crystal & system & functional & remark & e²qQ/h (⁹¹Zr) [MHz] & electric field gradient asymmetry parameter \\
\hline
baddeleyite (zirconia) & Pt$_\text{Zr}$, charge +2, spin 1, about C1 symmetry, nucleus: Zr with 7 O at 2.06 to 2.26 Å, 4.33 Å from the atom with the most spin & HSE06 & not checked against measurements; a lower, rearranged state exists & -28.7 & 0.19 \\